Calculated properties

Within transition-state theory on r2SCAN+rVV10, the reaction Hf(NEtMe)4 → HfC12H32N4(H)* (in which the surface's O-H bond parts, with what it took from the surface in brackets; Hf(NEtMe)4 = tetrakis(ethylmethylamido)hafnium) at a full inhibitor layer of (dimethylamino)trimethylsilane (bound by SiMe3(NMe2) + H* → SiC3H9* + C2H7N; 2.5 per nm²) on a-HfO₂ slab with 6.7 surface OH per nm² (supercell area 1.19 nm², p_gas = 10 Pa) (remark: not checked against measurements; a product has no bond to the surface, and might desorb; an unconfirmed saddle; one patch of a glass that a learned potential made; the product can fall back, so it assumes a further step that takes 1 s; with estimated vibrations) is found to have a log10(r_net / s⁻¹) per site at 150 °C, competing reactions neglected of -13.1, a log10(r_net / s⁻¹) per site at 250 °C, competing reactions neglected of -14.1 and a log10(r_net / s⁻¹) per site at 350 °C, competing reactions neglected of -14.8.
Within transition-state theory on rev-vdW-DF2//r2SCAN+rVV10, the reaction Mo(PhEt)2 → Mo(PhEt)* + PhEt (with further changes of bonds; Mo(PhEt)2 = bis(ethylbenzene)molybdenum) on dried a-SiO₂ substrate with strained Si exposed at the surface and free OH at 1.4 groups/nm² (supercell area 1.45 nm², p_gas = 10 Pa) (remark: this method missed its lab check on sticking probabilities; a lower path may exist; a spin crossing wasn't calculated; one patch of a glass that a learned potential made; other bonds change too; the path was followed in a higher electronic state; the saddle may be that of another motion; the slab has a lower form) is found to have a log10(r_net / s⁻¹) per site at 150 °C, competing reactions neglected of -5.4, a log10(r_net / s⁻¹) per site at 250 °C, competing reactions neglected of -4.6, a log10(r_net / s⁻¹) per site at 350 °C, competing reactions neglected of -4.1 and a log10(r_net / s⁻¹) per site at 450 °C, competing reactions neglected of -3.6.
The reaction [CH3O3S]* + Ru(tmm)(CO)3 → [CH3O3S]Ru(tmm)(CO)2* + CO (Ru(tmm)(CO)3 = tricarbonyl(trimethylenemethane)ruthenium) at a full inhibitor layer of methanesulfonic acid (bound by MeSO3H → CH3SO3* + ½ H2; 5.4 per nm²), less one molecule per cell, on bare Cu(111) (1.48 nm² cell, gas at 10 Pa) was studied in transition-state theory on rev-vdW-DF2//r2SCAN+rVV10 (remark: not checked against measurements; the reference layer relaxed to a lower form; with estimated vibrations), where its log10(r_net / s⁻¹) per site at 150 °C, competing reactions neglected equals -17.1, its log10(r_net / s⁻¹) per site at 250 °C, competing reactions neglected equals -14.0 and its log10(r_net / s⁻¹) per site at 350 °C, competing reactions neglected equals -11.9.
The reaction Hf(NMe2)4 → C8H23HfN4* + H* (by C-H scission; Hf(NMe2)4 = tetrakis(dimethylamido)hafnium) at a full inhibitor layer of butanethiol (bound by BuSH → C4H9S* + ½ H2; 6.1 per nm²) on W(110) (clean surface) (supercell area 1.48 nm², p_gas = 10 Pa) was studied in transition-state theory on r2SCAN+rVV10 (remark: not checked against measurements; from a constrained structure, not a true saddle; the final products' energy is unknown; with estimated vibrations), where its log10(r_net / s⁻¹) per site at 150 °C, competing reactions neglected equals -84.6, its log10(r_net / s⁻¹) per site at 250 °C, competing reactions neglected equals -69.8 and its log10(r_net / s⁻¹) per site at 350 °C, competing reactions neglected equals -59.6.